DFT results

According to DFT (r2SCAN), CaZnZrS4 (P4122) has a heat of formation of -1.69 eV atom⁻¹. According to DFT (r2SCAN), cubic Cr3B7O13Br has a heat of formation of -2.39 eV atom⁻¹. At the DFT (r2SCAN) level, cubic Ti2CdSe4 (Fd-3m, No. 227) shows a heat of formation of -1.14 eV atom⁻¹. According to r2SCAN+U, orthorhombic ScNiCaO4 (P2_12_12_1, No. 19) has a heat of formation of -2.67 eV atom⁻¹.